Calculations on N incorporated on the O sublattice paired with a vacancy on the Al sublattice (N$_{\mathrm{O}}$–V$_{\mathrm{Al}}$) in theta-Al$_{2}$O$_{3}$ (charge -1, spin 1/2, on the Al site with 4 O at a mean 1.77 Å and the O site with 3 Al at a mean 1.79 Å, about C1 symmetry, nucleus: Al with 3 O at 1.74 to 1.78 Å and 1 N at 1.89 Å, 1.89 Å from the atom with the most spin) with DD-PBE0 on HSE06 geometries (remark: this charge is never the stable one; the isotropic part lacks core polarization) yield a ²⁷Al Fermi contact coupling A$_{iso}$ of -17.3 MHz and an axial part b of the aluminum-27 hyperfine interaction (A∥ = A$_{iso}$ + 2b) of 2.27 MHz.

Calculations on Sr incorporated on the Al sublattice (Sr$_{\mathrm{Al}}$) in AlN (charge +2, spin 3/2, about Cs symmetry, nucleus: Al with 4 N at 1.87 to 1.92 Å, 1.92 Å from the atom with the most spin) with HSE06 (remark: the ground state is unsure; the isotropic part lacks core polarization) yield a ²⁷Al Fermi contact coupling A$_{iso}$ of -8.83 MHz and an axial part b of the aluminum-27 hyperfine interaction (A∥ = A$_{iso}$ + 2b) of 0.30 MHz.